Simulation summary

1. TaNbP$_{2}$ (tantalum niobium phosphide) (P$\bar{6}$m2): PBEsol second-order elastic constant C$_{13}$ 162.6 GPa, second-order elastic constant C$_{33}$ 433.3 GPa, second-order elastic constant C$_{44}$ 207.5 GPa, direction-averaged Drude plasma frequency 2.158 eV, basal-plane Drude plasma energy ħω_p 1.897 eV, bare c-axis plasma frequency ω$_{p}$,c 2.603 eV
2. WGeC2 (R3m): PBEsol second-order elastic constant C$_{13}$ 108.4 GPa, second-order elastic constant C$_{33}$ 417.8 GPa, second-order elastic constant C$_{44}$ 58.34 GPa, direction-averaged Drude plasma frequency 3.861 eV, basal-plane Drude plasma energy ħω_p 4.067 eV, bare c-axis plasma frequency ω$_{p}$,c 3.412 eV